Calculated properties

orthorhombic nickel monosilicide (NiSi) (space group Pnma), off-center substitutional B at the Ni site
functional: RPBE
remark: not checked against measurements
E$_f$ − E$_f$,min for B sites, Ni-rich limit bounded by zero native defect formation energy: 2.59 eV
E$_f$ − E$_f$,min for B sites, Si-rich limit bounded by zero native defect formation energy: 0.00 eV
ΔE$_f$ relative to the most stable B site (midpoint chemical potentials): 0.72 eV

a Si dangling bond (backed by three O) near the interface of SiO2 on Si(110), 4.3 Å into the amorphous SiO2 from interface 2, total charge 0, reaction: Si• + H2 → Si-H + H
functional: RPBE
remark: one path at one site in one model; the products have a lower arrangement; no saddle lies above both ends; the same calculation in HSE06 missed its lab check
reverse activation energy: 0.00 eV

elementary step SiBrCl* → SiCl* + Br* over the silicon-terminated (021) facet of C49-phase TiSi$_2$ (axis convention a < c < b)
functional: harmonic transition-state theory on rev-vdW-DF2
remark: this method missed its lab check on barriers; the surface itself rearranges; no saddle, as the path falls straight to the products
log₁₀ of the forward rate constant k$_f$ (s⁻¹) at 200 °C: 11.7
log₁₀ of the forward rate constant k$_f$ (s⁻¹) at 300 °C: 11.9
log₁₀ of the forward rate constant k$_f$ (s⁻¹) at 400 °C: 12.0
log₁₀(k_−1/s⁻¹), reverse step, per site with θ = 1 for each reacting adsorbate, T = 300 °C: 4.9

amorphous InGaZnO4 with 6.9 OH per nm², reaction O-InMe(dmp)* + H2O → O-In(OH)(dmp)* + CH4 (co-reactant's ligand exchange; following O-H* + InMe2(dmp) → O-InMe(dmp)* + CH4; the grafted In is bonded to two O of the surface; dmp = 3-dimethylaminopropyl), 1.16 nm² cell
functional: r2SCAN+rVV10
remark: one patch of a glass that a learned potential made
TS bond length of the new H-C bond: 1.49 angstrom
TS bond length of the new In-O bond: 2.23 angstrom
TS bond length of the scissile O-H bond: 1.18 angstrom
TS bond length of the scissile In-C bond: 2.52 angstrom
lower bound on the imaginary frequency of the transition state: 1111 cm-1